Calculated properties

ωB97M-V/SMD//B3LYP-D4 predicts that the breaking of the Si-N bond by HF$_{2}$⁻(aq) in SiN_x modeled as the cluster SiF$_{3}$-NH$_{2}$ (3 additional explicit water molecules, 1 M etchant, associative pathway, not the lowest path found) (remark: this method missed its lab check; rough, as a constrained structure stands in for a saddle; ωB97M-V's Si-N barriers are far below those from measured etch rates) has a Gibbs energy of activation at 25 °C taken as the largest increase from the reactants or any preceding minimum of 60.5 kJ/mol.

r²SCAN-D4/SMD//B3LYP-D4 predicts that the Si wet-etch reaction in which two HF molecules cleave the Si-Si bond of the model cluster Si(OH)$_{3}$-SiH$_{3}$ in water (associative mechanism, 3 additional explicit waters, preformed etchant complex at 1 mol/L) (remark: this method missed its lab check) has a Gibbs energy of activation at 25 °C taken as the largest increase from the reactants or any preceding minimum of 75.3 kJ/mol and a log₁₀(k$_{TST}$/s⁻¹) per bond (25 °C, [preassociated etchant] = 1 M) of -0.4.

LC-ωPBE-D3(BJ)/SMD//B3LYP-D4 gives Ge-H oxidation of GeH(GeH$_{3}$)$_{2}$-H (Ge cluster model) by H$_{2}$O$_{2}$(aq) (+4 explicit H2O, 1 M etchant, 1-step oxidation) (remark: this method missed its lab check; B3LYP-D4 and ωB97M-V disagree, so the saddle may be misplaced; ωB97M-V's barriers for Ge and SiGe are far above those from measured etch rates) a Gibbs energy of activation at 25 °C taken as the largest increase from the reactants or any preceding minimum of 179.3 kJ/mol and a log10 of the reaction rate per bond in 1/s from the Eyring equation at 25 °C with 1 M etchant of -18.6.

LC-ωPBE-D3(BJ)/SMD//B3LYP-D4 gives silicon–nitrogen bond rupture by H2O in a cluster model of polysilazane or hydrogen-rich nitride, SiH$_{2}$(NH$_{2}$)-NHSiH$_{3}$, with assistance from H$_{3}$PO$_{4}$(aq) (3 added explicit waters, c(etchant) = 1 mol/L, along the associative path) (remark: this method missed its lab check; probably overstates the barrier, as another protonated group would leave first; ωB97M-V's Si-N barriers are far below those from measured etch rates) a Gibbs energy of activation at 25 °C taken as the largest increase from the reactants or any preceding minimum of 37.1 kJ/mol and a log10 of the reaction rate per bond in 1/s from the Eyring equation at 25 °C with 1 M etchant of 6.3.

LC-ωPBE-D3(BJ)/SMD//B3LYP-D4 gives the aqueous cleavage of the Si-O bond of Si(OH)3-OAl(OH)2(H2O) (a cluster model of a silicate of Al) by acid hydrolysis with H3O⁺ (3 further explicit waters, etchant at 1 mol/L, associative path) (remark: this method missed its lab check; the metal has fewer neighbors than in many solids, so may react far more easily than its film; the metal may hold too few waters; forms with a further bridge, which can be much lower, were left out) a Gibbs energy of activation at 25 °C taken as the largest increase from the reactants or any preceding minimum of 74.3 kJ/mol and a log10 of the reaction rate per bond in 1/s from the Eyring equation at 25 °C with 1 M etchant of -0.2.

ωB97M-V/C-PCM//B3LYP-D4 predicts that the aqueous Ge(SiH$_{3}$)$_{2}$(OH)-SiH$_{3}$ + HF$_{2}$⁻ reaction (Ge–Si cleavage, SiGe cluster model) (direct reaction in 1 M etchant without forming an adduct, 3 extra explicit solvent waters) (remark: this method missed its lab check; a structure keeps a stray imaginary mode; ωB97M-V's barriers for Ge and SiGe are far above those from measured etch rates) has a Gibbs energy of activation at 25 °C taken as the largest increase from the reactants or any preceding minimum of 158.7 kJ/mol and a log10 of the reaction rate per bond in 1/s from the Eyring equation at 25 °C with 1 M etchant of -15.0.

PBE0-D3(BJ)/SMD//B3LYP-D4 gives the Si-N bond-breaking reaction in wet etching of silicon nitride (modeled as a Si(OH)$_{3}$-N(SiH$_{3}$)$_{2}$ cluster) by aqueous HF$_{2}$⁻ with NH$_{4}$⁺ (3 additional explicit water molecules, 1 M preassociated etchant, alternative associative pathway, not the lowest path found) (remark: this method missed its lab check; ωB97M-V's Si-N barriers are far below those from measured etch rates) a Gibbs energy of activation at 25 °C taken as the largest increase from the reactants or any preceding minimum of 74.4 kJ/mol.

r²SCAN-D4/SMD//B3LYP-D4 gives the aqueous cleavage of the Si-N bond of Si(OH)3-N(SiH3)2 (a cluster model of silicon nitride) by water (helped by NH4⁺) (3 added explicit waters, c(etchant) = 1 mol/L, along the associative path) (remark: this method missed its lab check; ωB97M-V's Si-N barriers are far below those from measured etch rates) a Gibbs energy of activation at 25 °C taken as the largest increase from the reactants or any preceding minimum of 87.3 kJ/mol and a log10 of the reaction rate per bond in 1/s from the Eyring equation at 25 °C with 1 M etchant of -2.5.

PBE0-D3(BJ)/SMD//B3LYP-D4 predicts that the aqueous cleavage of the Ga-P bond of Ga(OH)2(H2O)-PH2 (a cluster model of GaP) by water (3 further explicit waters, in pure water, hydrolysis) (remark: this method missed its lab check; the metal has fewer neighbors than in many solids, so may react far more easily than its film; the metal may hold too few waters; ωB97M-V's barriers on metals are below measured ones) has a Gibbs energy of activation at 25 °C taken as the largest increase from the reactants or any preceding minimum of 58.0 kJ/mol and a log10 of the Eyring rate constant per bond (s⁻¹) in pure water at 25 °C of 2.6.

r²SCAN-D4/SMD//B3LYP-D4 gives the aqueous cleavage of the Ge-Si bond of GeH(SiH3)(OH)-SiH3 (a cluster model of SiGe) by water (3 further explicit waters, in pure water, direct path with no adduct) (remark: this method missed its lab check; ωB97M-V's barriers for Ge and SiGe are far above those from measured etch rates) a Gibbs energy of activation at 25 °C taken as the largest increase from the reactants or any preceding minimum of 159.8 kJ/mol and a log10 of the Eyring rate constant per bond (s⁻¹) in pure water at 25 °C of -15.2.

ωB97M-V/C-PCM//B3LYP-D4 gives the aqueous cleavage of the Si-O bond of Si(C2H5)(OH)2-OSiH3 (a cluster model of a low-k film or a silane's monolayer) by water (3 further explicit waters, in pure water, associative path) (remark: this method missed its lab check) a Gibbs energy of activation at 25 °C taken as the largest increase from the reactants or any preceding minimum of 116.7 kJ/mol and a log10 of the Eyring rate constant per bond (s⁻¹) in pure water at 25 °C of -7.6.

LC-ωPBE-D3(BJ)/SMD//B3LYP-D4 predicts that the aqueous oxidation of the Ge-Si bond of Ge(SiH3)(OH)2-SiH3 (a cluster model of SiGe) by HO2⁻ (3 further explicit waters, etchant at 1 mol/L, multistep oxidation) (remark: this method missed its lab check; another path, with a much lower barrier, may be taken instead; ωB97M-V's barriers for Ge and SiGe are far above those from measured etch rates) has a Gibbs energy of activation at 25 °C taken as the largest increase from the reactants or any preceding minimum of 63.2 kJ/mol and a log10 of the reaction rate per bond in 1/s from the Eyring equation at 25 °C with 1 M etchant of 1.7.